Calculated properties

Q: What does PBEsol give for a (110)-oriented slab of Nb2IrPd (roughly 8 angstroms thick)?
A: The a-axis lattice constant is 3.968 angstrom, the lattice constant b is 7.961 angstrom, the average nearest-neighbor distance ⟨dNN⟩ is 2.678 angstrom and the out-of-plane distance between the outermost atoms is 5.949 angstrom.